{"compound": "CrB-type ZrNi(0 0 1)", "system": "6.0 Å film", "method": "EAM (force field)", "surface energy σ [J m-2]": 2.03}
{"compound": "Cd5SSe2Te2", "space_group": "R3m", "system": "(11-20) surface, 6.7 Å film", "method": "PET-MAD-S 1.6 (machine-learned potential)", "surface energy σ [J m-2]": 0.34}
{"compound": "HfZrCN(11-20)", "space_group": "P3m1", "system": "8.0 Å film", "method": "PBE", "remark": "doubtful: it includes the strain energy of another functional's geometry", "surface energy σ [J m-2]": 2.89}
{"compound": "Ag(1 1 0)", "space_group": "Fm-3m", "system": "7.2 Å film", "method": "rev-vdW-DF2", "remark": "doubtful: it includes the strain energy of another functional's geometry", "surface energy σ [J m-2]": 1.17, "expt.": "Ag (Fm-3m): mean surface energy = 1.14 J/m² (crystal-vapour)"}
{"compound": "W6Mo(1 1 0)", "space_group": "C2/m", "system": "8.7 Å film", "method": "PBEsol", "surface energy σ [J m-2]": 3.79}
{"compound": "ZnAl3C3", "space_group": "R3m", "system": "(11-20) surface, 6.8 Å film", "method": "PBEsol", "surface energy σ [J m-2]": 1.92}
{"compound": "GaNbC2(10-10)", "space_group": "P6_3mc", "system": "8.9 Å film", "method": "PBEsol", "remark": "doubtful: it includes the strain energy of another functional's geometry", "surface energy σ [J m-2]": 1.84}
{"compound": "orthorhombic MgGeN2", "space_group": "Pna21", "system": "(010) surface, 16.6 Å film", "method": "PBE+D3", "remark": "doubtful: it includes the strain energy of another functional's geometry", "surface energy σ [J m-2]": 2.06}
{"compound": "CdZn4Se5(11-20)", "space_group": "R3m", "system": "8.1 Å film", "method": "Stillinger-Weber (force field)", "surface energy σ [J m-2]": 0.89}
{"compound": "D022 TiAl3(1 0 0)", "system": "7.6 Å film", "method": "PBE", "remark": "doubtful: it includes the strain energy of another functional's geometry", "surface energy σ [J m-2]": 1.80}
{"compound": "Sr2LaTaAs4(1 0 0)", "space_group": "C2/m", "system": "14.3 Å film", "method": "r²SCAN", "remark": "doubtful: it includes the strain energy of another functional's geometry", "surface energy σ [J m-2]": 1.24}
{"compound": "HfSnO4(1 0 0)", "space_group": "Cmmm", "system": "6.8 Å film", "method": "MACE-MPA-0 (machine-learned potential)", "surface energy σ [J m-2]": 0.76}
{"compound": "MoFe2B4(0 0 1)", "space_group": "Immm", "system": "6.3 Å film", "method": "WC", "remark": "doubtful: it includes the strain energy of another functional's geometry", "surface energy σ [J m-2]": 2.81}
{"compound": "VSi2(0 0 1)", "space_group": "Fddd", "system": "8.3 Å film", "method": "LDA", "surface energy σ [J m-2]": 2.39}
{"compound": "TiO2(0 0 1)", "space_group": "Pnma", "system": "9.1 Å film", "method": "Buckingham (force field)", "surface energy σ [J m-2]": 0.74, "expt.": "TiO2 (rutile, P42/mnm): mean surface energy = 2.2 J/m² (anhydrous surface)"}
{"compound": "B3Al2As5(1 0 0)", "space_group": "C2", "system": "4.1 Å film", "method": "PBEsol", "remark": "doubtful: it includes the strain energy of another functional's geometry", "surface energy σ [J m-2]": 1.10}
{"compound": "HfTiGeSi3", "space_group": "C2", "system": "(100) surface, 6.4 Å film", "method": "PBE", "remark": "doubtful: it includes the strain energy of another functional's geometry", "surface energy σ [J m-2]": 1.71}
{"compound": "gamma-CuBr(1 1 0)", "system": "8.1 Å film", "method": "PBEsol+D3(BJ)", "remark": "doubtful: it includes the strain energy of another functional's geometry", "surface energy σ [J m-2]": 0.32}
{"compound": "LaRh2As2(1 0 0)", "space_group": "P4/nmm", "system": "4.3 Å film", "method": "PET-OMat-S (machine-learned potential)", "surface energy σ [J m-2]": 0.91}
{"compound": "SrSi2(0 0 1)", "space_group": "P4_132", "system": "8.1 Å film", "method": "SevenNet-0 (machine-learned potential)", "surface energy σ [J m-2]": 0.48}
{"compound": "CrB-type NiB(0 0 1)", "system": "8.9 Å film", "method": "SevenNet-0 (machine-learned potential)", "surface energy σ [J m-2]": 1.88}
{"compound": "α-LiAlO2(11-20)", "space_group": "R-3m", "system": "8.4 Å film", "method": "PBEsol", "surface energy σ [J m-2]": 2.18}
{"compound": "Be3Cu", "space_group": "C2/m", "system": "(001) surface, 19.3 Å film", "method": "PBEsol", "remark": "doubtful: it includes the strain energy of another functional's geometry", "surface energy σ [J m-2]": 2.33}
{"compound": "W3MoSi8(0 1 0)", "space_group": "Cmmm", "system": "7.9 Å film", "method": "r²SCAN", "surface energy σ [J m-2]": 2.56}
{"compound": "NaCl-type BaO(1 1 0)", "system": "6.0 Å film", "method": "WC", "remark": "doubtful: it includes the strain energy of another functional's geometry", "surface energy σ [J m-2]": 1.03}
{"compound": "LuTe(11-20)", "space_group": "P6_3/mmc", "system": "10.0 Å film", "method": "rVV10", "remark": "doubtful: it includes the strain energy of another functional's geometry", "surface energy σ [J m-2]": 0.92}
{"compound": "RbKCl2", "space_group": "R-3m", "system": "(11-20) surface, 6.8 Å film", "method": "PBE", "remark": "doubtful: it includes the strain energy of another functional's geometry", "surface energy σ [J m-2]": 0.31}
{"compound": "GaAl2N3(1 0 0)", "space_group": "Cmc2_1", "system": "4.7 Å film", "method": "MACE-MPA-0 (machine-learned potential)", "surface energy σ [J m-2]": 2.18}
{"compound": "orthorhombic LaLuO3(0 0 1)", "system": "5.8 Å film", "method": "PBE+D3(BJ)", "remark": "doubtful: it includes the strain energy of another functional's geometry", "surface energy σ [J m-2]": 1.52}
{"compound": "TiPtSi(0 1 0)", "space_group": "Pnma", "system": "3.8 Å film", "method": "optB88-vdW", "remark": "doubtful: it includes the strain energy of another functional's geometry", "surface energy σ [J m-2]": 2.26}
{"compound": "V3Si4As2(0 0 1)", "space_group": "C222", "system": "19.3 Å film", "method": "PBEsol", "surface energy σ [J m-2]": 2.02}
{"compound": "Al2S3(0001)", "space_group": "R-3c", "system": "5.4 Å film", "method": "WC", "remark": "doubtful: it includes the strain energy of another functional's geometry", "surface energy σ [J m-2]": 0.55}